Simulation summary

At the HSE06 level, Cu$_4$SiP$_8$ (space group I4$_1$/a) shows a calculated smallest direct gap of 2.04 eV. According to r²SCAN, a V$_{\mathrm{Al}}^{0}$ center in InAlS$_3$ (space group P6$_1$) has a change in net magnetic moment per vacancy of 1 μ_B. According to r²SCAN, Ca2YNbO6 (space group P21/c) has a formation energy from the elements of -3.40 eV per atom. According to r²SCAN, ScFe3Si2 (space group P6/mmm) has a magnetic moment per atom of 0.00 μ_B/atom. According to r²SCAN, MnCo$_5$Al$_4$ (space group R$\bar{3}$m) has a crystallographic density D$_x$ of 6.66 g/cm³, a decomposition energy (negative if stable) of 12 meV/atom, a cohesive energy per atom of 4.58 eV per atom and a DOS at the Fermi level of 0.46 per eV per atom. At the GW (G₀W₀@r2SCAN) level, CdSiAsP (space group I212121) (start: r²SCAN) shows a calculated bandgap energy of 1.98 eV. According to the study of a defect (r2SCAN, against HSE06's band edges), a Ni$_{\mathrm{Ga}}$ center in InGa$_3$N$_4$ (space group Cm) has a ΔE$_f$ of the defect at midgap under optimal growth conditions for its formation of 2.44 eV. According to r²SCAN, Nd$_2$Ir (space group Pnma) has a crystallographic density D$_x$ of 9.98 g/cm³, a decomposition energy (negative if stable) of -3 meV/atom and a DOS at the Fermi level of 0.72 per eV per atom. According to r²SCAN, LaBi$_3$Te$_6$ (space group R3m) has a bulk modulus K of 20 GPa. At the HSE06 level, PrPO$_4$ (space group P2$_1$/c) (remark: 4f levels left out) shows a calculated smallest direct gap of 7.57 eV and a calculated SOC-corrected band gap of 7.48 eV. At the HSE06 level, Cu$_3$PSe$_2$S$_2$ (space group Pmn2$_1$) (carriers: electrons) shows a minimum vertical separation between the two lowest conduction bands near the CBM (HSE06 without SOC, up to 5 eV) of 0.06 eV. According to r2SCAN+rVV10, Ba$_2$Cd$_3$Bi$_4$ (space group Cmce) has a crystallographic density D$_x$ of 8.47 g/cm³, a decomposition energy (negative if stable) of -1 meV/atom, a cohesive energy per atom of 2.66 eV per atom and a DOS at the Fermi level of 0.32 per eV per atom. At the r²SCAN level, Ba2MnO3 (space group C2/c) shows a magnetic moment per atom of 0.00 μ_B/atom. According to derived from HSE06, and from the study of a defect (r2SCAN, against HSE06's band edges, with one trapped carrier's self-interaction removed), Mg on Sc's site in wolframite-type ScTaO4 (space group P2/c) has an energy separation between the dopant's acceptor level and the closer band edge of 1.03 eV. According to r²SCAN, SrIn2S4 (space group Imma) has a magnetic moment per atom of 0.00 μ_B/atom. At the r2SCANh level, Cu$_{16}$In$_8$GaAl$_7$Se$_{16}$S$_{16}$ (space group P1) shows a calculated bandgap energy of 1.59 eV.